bare (0001) face of ruthenium, reaction Ti(NMe2)4 → Ti(NMe2)3* + NMe2* (Ti(NMe2)4 = tetrakis(dimethylamido)titanium) at a full inhibitor layer of acetylacetone (enol) (bound by Hacac → C5H7O2* + ½ H2; 2.5 per nm²), less one molecule per cell,, 1.57 nm² cell | r²SCAN+rVV10 (remark: not checked against measurements; a product has no bond to the surface, and might desorb; the inhibitors move aside, over an unknown barrier) | ΔE, separated reactants → adsorbed products: 0.42 eV
AlN(0001) with 75% of the surface Al atoms bearing NH2 and 25% bearing NH3, reaction NH2* + AcOH → OAc* + NH3 (AcOH = acetic acid), 1.00 nm² cell | rev-vdW-DF2//r²SCAN+rVV10 (remark: not checked against measurements; the polar slab has an unscreened field) | ΔE, separated reactants → adsorbed products: -0.81 eV | energy of the separated products relative to the separated reactants: -0.56 eV | reaction energy for desorption of the gaseous product: 0.25 eV
reaction (Cp)* → CHCHCHCHCH* on Ni/Si-terminated NiSi(010) (axes b < a < c) | optB88-vdW//rev-vdW-DF2 (remark: not checked against measurements; the surface itself rearranges) | ΔEr (each adsorbed species calculated separately): 0.30 eV
dissociation of adsorbed AlH3(N(CH3)3) into adsorbed AlH2(N(CH3)3) and an adsorbed H atom on the Al-terminated (100) surface of RuAl | r²SCAN+rVV10//rev-vdW-DF2 (remark: this method puts whole depositions too far uphill) | ΔEr (each adsorbed species calculated separately): 0.79 eV
amorphous Si4O5N2, reaction Si-O + NH3 → Si-NH2 + H-O of one molecule with one Si-O bond, at one 1.61 Å bond picked as typical, with the attacked Si bonded to 3 O and 1 N, and the leaving O to 2 Si at an angle of 149° to the bond | r²SCAN+rVV10 (remark: this method missed its lab check on reaction energies; a learned potential made the glass; other bonds change too) | ΔEr with respect to the isolated gas molecule and the empty glass host (exothermic if < 0): 1.63 eV
SiSiSi* → Si2* + Si* on Mo(110) | optB88-vdW//rev-vdW-DF2 (remark: not checked against measurements) | ΔEr (each adsorbed species calculated separately): -0.22 eV
H loss from Ta(NH3)F2* to give Ta(NH2)F2* and H* on the N-terminated (10-11) facet of epsilon-TaN | optB88-vdW//rev-vdW-DF2 (remark: this method puts whole depositions too far uphill) | ΔEr (each adsorbed species calculated separately): -1.42 eV
amorphous TiO2 with 4.1 OH per nm², carrying the product of Ru(dmbd)(CO)3 → Ru(dmbd)(CO)2* + CO, reaction Ru(dmbd)(CO)2* + H2 → Ru(dmbd)(CO)(H2)* + CO, 1.46 nm² cell | r²SCAN+rVV10 (remark: not checked against measurements; one patch of a glass that a learned potential made) | ΔE, separated reactants → adsorbed products: 1.31 eV | energy of the separated products relative to the separated reactants: 1.46 eV | reaction energy for desorption of the gaseous product: 0.15 eV
bare (001) face of TiSi2 in the C54 structure (Strukturbericht notation), reaction MoO2Cl2 → MoO2Cl* + Cl* at a full inhibitor layer of ethanol (bound by EtOH → C2H5O* + H*; 5.1 per nm²), 1.57 nm² cell | r²SCAN+rVV10 (remark: not checked against measurements; the slab has a lower form) | ΔE, separated reactants → adsorbed products: -1.68 eV
a-Ta2O5 with an OH site density of 4.7 sites/nm², reaction [C6H5N]H* + Ru(EtCp)2 → [C6H5N]Ru(EtCp)* + EtCpH (Ru(EtCp)2 = bis(ethylcyclopentadienyl)ruthenium) at a full inhibitor layer of aniline (bound by aniline + OH* → C6H6N* + H2O; 3.9 per nm²), 1.27 nm² cell | optB88-vdW//r²SCAN+rVV10 (remark: not checked against measurements; a spectator ligand has slipped on or left its metal; one patch of a glass that a learned potential made; the slab has a lower form) | ΔE, separated reactants → adsorbed products: 2.14 eV
breakdown of CH3OH already adsorbed on Al/Sc-terminated Al3Sc(111) into CH3* and OH* | optB88-vdW//rev-vdW-DF2 (remark: not checked against measurements) | ΔEr (each adsorbed species calculated separately): -1.55 eV
the reaction COOH* → CO2* + H* on Ir(211) | optB88-vdW//rev-vdW-DF2 (remark: not checked against measurements) | ΔEr (each adsorbed species calculated separately): -0.01 eV
reaction Al(CH3CH(CH2)CH3)3Cl* + TiCpCl2* → Al(CH3CH(CH2)CH3)2Cl* + Ti(CH3CH(CH2)CH3)CpCl2* on Al-terminated Al3Ti(110) | RPBE//rev-vdW-DF2 (remark: this method puts whole depositions too far uphill) | ΔEr (each adsorbed species calculated separately): 1.07 eV
breakdown of Rh(C2H5)F2 already adsorbed on Al/Rh-terminated RhAl(110) into RhF2* and C2H5* | optB88-vdW//rev-vdW-DF2 (remark: this method puts whole depositions too far uphill) | ΔEr (each adsorbed species calculated separately): 0.42 eV
Si(CH3)2* fragmentation step giving SiCH3* + CH3* on a θ-CuAl2(001) slab terminated by Al | rev-vdW-DF2 (remark: not checked against measurements) | ΔEr (each adsorbed species calculated separately): 0.06 eV
MgAl2O4 glass, reaction Al-O + H2O → Al-OH + H-O of one molecule with one Al-O bond, at one 1.78 Å bond picked as typical, with the attacked Al bonded to 4 O, and the leaving O to 3 Al at angles of 112° and 117° to the bond | PBE0-D3(BJ) on r²SCAN+rVV10 geometries (remark: the same calculation in r2SCAN+rVV10 missed its lab check on reaction energies; a learned potential made the glass; other bonds change too; the search is unsure in glasses with a metal; the attacked bond doesn't fully break) | ΔEr with respect to the isolated gas molecule and the empty glass host (exothermic if < 0): 0.77 eV
elementary step Al(CH3CH(CH2)CH3)F2* → CH3CH(CH2)CH3* + AlF2* on Al3Ta(110) with Al termination | RPBE//rev-vdW-DF2 (remark: this method puts whole depositions too far uphill) | ΔEr (each adsorbed species calculated separately): 0.70 eV
ZrO2 glass, reaction Zr-O + NH3 → Zr-NH2 + H-O of one molecule with one Zr-O bond, at one 2.05 Å bond picked as typical, with the attacked Zr bonded to 7 O, and the leaving O to 3 Zr at angles of 98° and 140° to the bond | r²SCAN on r²SCAN+rVV10 geometries (remark: the same calculation in r2SCAN+rVV10 missed its lab check on reaction energies; a learned potential made the glass; other bonds change too; the search is unsure in glasses with a metal; the attacked bond doesn't fully break; includes a lasting rearrangement of the glass) | ΔEr with respect to the isolated gas molecule and the empty glass host (exothermic if < 0): 2.17 eV
otherwise clean Ge(001)-2×1, strained by −1.5% in its plane, reaction BH2* → BH* + H* (decomposition of an adsorbed fragment; the group's H moves to a surface Ge atom that is three or more bonds from its site, and its B atom bonds to a surface Ge atom that is two bonds from its site) at the two atoms of one dimer (Ge-BH2 and Ge-H), 2.48 nm² cell | rev-vdW-DF2//r²SCAN+rVV10 (remark: not checked against measurements; a state with two lone dangling bonds may have a lower, spin-polarized form; the surface rearranged as it relaxed) | reaction energy: 0.84 eV
reaction PF2* → PF* + F* on Ru/Si-terminated CsCl-type RuSi(110) | RPBE//rev-vdW-DF2 (remark: not checked against measurements) | ΔEr (each adsorbed species calculated separately): 0.20 eV
Ti(0001) with 7.6 F per nm² on its terrace, etch step *TiF + *F → TiF2(g) (the Ti is an adatom, and takes F from the terrace), 1.19 nm² cell | rev-vdW-DF2//r²SCAN+rVV10 (remark: not checked against measurements; its electronic state is in doubt; r2SCAN+rVV10's magnetism here may be an artefact; the initial surface has a lower form; the open-shell product is less sure) | reaction energy with the separated products as the final state: 4.29 eV
bare (111) face of copper, reaction SiMe3(OMe) → SiMe3* + OMe* (SiMe3(OMe) = methoxytrimethylsilane), 0.88 nm² cell | RPBE//r²SCAN+rVV10 (remark: not checked against measurements) | ΔE, separated reactants → adsorbed products: 1.73 eV
a-HfO2 with an OH site density of 6.7 sites/nm², reaction [C4H9S]* + HfCp(NMe2)3 → NMe2* + [C4H9S]Hf(C5H5)(NMe2)2 (HfCp(NMe2)3 = (cyclopentadienyl)tris(dimethylamido)hafnium) at a full inhibitor layer of butanethiol (bound by BuSH + OH* → C4H9S* + H2O; 3.3 per nm²), less one molecule per cell,, 1.19 nm² cell | rev-vdW-DF2//r²SCAN+rVV10 (remark: not checked against measurements; in the adsorbed product the ligand only bridges to the surface; one patch of a glass that a learned potential made) | ΔE, separated reactants → adsorbed products: -0.12 eV
the reaction CH3NH2* → CH3* + NH2* on Mo/N-terminated β-Mo2N(001) | optB88-vdW//rev-vdW-DF2 (remark: not checked against measurements) | ΔEr (each adsorbed species calculated separately): -0.42 eV
a-Al2O3 with an OH site density of 7.2 sites/nm², reaction [CH3O3S]* + MoCl5 → Cl* + [CH3O3S]MoCl4 at a full inhibitor layer of methanesulfonic acid (bound by MeSO3H + OH* → CH3SO3* + H2O; 3.6 per nm²), less one molecule per cell,, 1.11 nm² cell | rev-vdW-DF2//r²SCAN+rVV10 (remark: not checked against measurements; one patch of a glass that a learned potential made; the slab has a lower form) | energy of the separated products relative to the separated reactants: 0.59 eV
the reaction CH3CH* + O* → CH2CH* + OH* on W(110) | r²SCAN+rVV10//rev-vdW-DF2 (remark: not checked against measurements) | ΔEr (each adsorbed species calculated separately): 0.45 eV
elementary step SiHOC(CH3)(CHC(CH3)(O))(ads) → acac(ads) + SiH(ads) on the Co(0001) surface, acac: acetylacetonate | RPBE//rev-vdW-DF2 (remark: not checked against measurements) | ΔEr (each adsorbed species calculated separately): 0.17 eV
Re(0001) with 1.0 Cl per nm² on its terrace, etch step *ReCl + *Cl → ReCl2(g) (the Re is an adatom, and takes Cl from the terrace), 1.05 nm² cell | rev-vdW-DF2//r²SCAN+rVV10 (remark: not checked against measurements) | ΔE_rxn (to adsorbed products): 0.19 eV
SiCl2CH3* dissociation to CH3* and SiCl2* on the silicon-terminated hexagonal MoSi2(10-11) surface | rev-vdW-DF2 (remark: not checked against measurements) | ΔEr (each adsorbed species calculated separately): -0.42 eV
a-SiO2 with an OH site density of 4.1 sites/nm², reaction iPrOH → OiPr* + H* (by O-H scission, opening one of the surface's Si-O bonds; iPrOH = isopropanol), 1.45 nm² cell | optB88-vdW//r²SCAN+rVV10 (remark: not checked against measurements; one patch of a glass that a learned potential made; the slab has a lower form) | ΔE, separated reactants → adsorbed products: -0.91 eV
reaction Ti(C6H6)* → Ti(cyclo[CCHCHCHCHCH])* + H* on Si-terminated TiSi(210) (axes b < c < a) | optB88-vdW//rev-vdW-DF2 (remark: this method puts whole depositions too far uphill) | ΔEr (each adsorbed species calculated separately): 0.06 eV
reaction CoCp(CO)2* → Co(CO)2* + (Cp)* on Co/Si-terminated CoSi2(110) | r²SCAN+rVV10//rev-vdW-DF2 (remark: this method puts whole depositions too far uphill) | ΔEr (each adsorbed species calculated separately): -0.67 eV